Calculated properties

compound, system, functional, remark, result
rutile TiO2 with 2 Sc for Ti and 1 O vacancy in 8 formula units, "lowest arrangement found, (101) film clamped to the lattice of MoO2, space group P1, the ideal rutile cell's axes", r2SCAN+rVV10, not checked against measurements; undoped rutile TiO2 comes out much too soft; includes local shifts around the defects, mean Ti polar displacement along the a axis 0.058 angstrom; mean polar off-centring of titanium along the b axis 0.069 angstrom; polar displacement parallel to c averaged over titanium sites 0.000 angstrom; P_ionic from formal oxidation states 8.3 μC cm⁻²
rutile TiO2 with 2 Al_Ti and 1 V_O per 16-f.u. cell, "lowest arrangement found, (001) film clamped to the lattice of RuO2, space group Fmm2, the ideal rutile cell's axes a ≤ b", r2SCAN+rVV10, not checked against measurements; the rutile cell can't hold a distortion that may lower it; functionals disagree on whether it's polar; undoped rutile TiO2 comes out much too soft; includes local shifts around the defects, mean Ti polar displacement along the a axis 0.031 angstrom; mean polar off-centring of titanium along the b axis 0.031 angstrom; polar displacement parallel to c averaged over titanium sites 0.000 angstrom
La/Al co-doped SrTiO3 perovskite (3 La replacing Sr and 3 Al replacing Ti per 8 f.u.), "one special quasirandom structure, stress-free, space group P1, pseudo-cubic axes ordered a ≤ b ≤ c", DFT-PBEsol, not checked against measurements; omits the quantum motion that keeps real SrTiO3 non-polar; includes local shifts around the defects, mean Ti polar displacement along the a axis 0.002 angstrom; mean polar off-centring of titanium along the b axis 0.003 angstrom; polar displacement parallel to c averaged over titanium sites 0.016 angstrom; P_ionic from formal oxidation states 0.8 μC cm⁻²
rutile TiO2 with 2 Nd_Ti and 1 V_O per 12-f.u. cell, "lowest in energy of the arrangements tried, relaxed to σij = 0, P1 space group, indexed on the ideal rutile cell with a ≤ b", DFT-PBEsol, "not checked against measurements; the rutile cell is partly reconstructed; the rutile cell can't hold a distortion that may lower it; an anion lies between two sites, so this means little; undoped rutile TiO2 comes out much too soft; includes local shifts around the defects", mean Ti polar displacement along the a axis 0.087 angstrom; mean polar off-centring of titanium along the b axis 0.073 angstrom; polar displacement parallel to c averaged over titanium sites 0.014 angstrom
perovskite CaTiO3 with 2 Nb substituting for Ti and 1 Ca vacancy per 8 formula units, "lowest-energy configuration found, zero stress, space group P1, pseudocubic axes with a ≤ b ≤ c", r2SCAN+rVV10, not checked against measurements; includes local shifts around the defects, mean Ti polar displacement along the a axis 0.014 angstrom; mean polar off-centring of titanium along the b axis 0.053 angstrom; polar displacement parallel to c averaged over titanium sites 0.091 angstrom
anatase TiO2 co-doped with 1 Sr and 2 Ta on Ti sites per 16 formula units, "energetically preferred among sampled configurations, mechanically free, C2 structure, axes a ≤ b of the anatase parent cell", DFT-PBEsol, not checked against measurements; includes local shifts around the defects, mean Ti polar displacement along the a axis 0.002 angstrom; mean polar off-centring of titanium along the b axis 0.002 angstrom; polar displacement parallel to c averaged over titanium sites 0.000 angstrom; P_ionic from formal oxidation states 1.7 μC cm⁻²
anatase cell of 8 TiO2 units with 1 of its titanium atoms replaced by carbon, "stress-free, space group P1, the ideal anatase cell's axes a ≤ b", DFT-PBEsol, not checked against measurements; includes local shifts around the defects, mean Ti polar displacement along the a axis 0.015 angstrom; mean polar off-centring of titanium along the b axis 0.011 angstrom; polar displacement parallel to c averaged over titanium sites 0.022 angstrom
rutile TiO2 with 2 Lu for Ti and 1 O vacancy in 8 formula units, "lowest arrangement found, stress-free, space group Imm2, the ideal rutile cell's axes a ≤ b", r2SCAN+rVV10, not checked against measurements; undoped rutile TiO2 comes out much too soft; includes local shifts around the defects, mean Ti polar displacement along the a axis 0.070 angstrom; mean polar off-centring of titanium along the b axis 0.070 angstrom; polar displacement parallel to c averaged over titanium sites 0.000 angstrom; P_ionic from formal oxidation states 9.6 μC cm⁻²